PET-OMat-S (machine-learned potential) predicts that VRuIr2O8 (Immm) (remark: doubtful: the cell and its end members may not have kept one structure) has an energy of mixing from RuIrO4 and VIrO4 in the Cmmm structure of -2.411 meV/atom.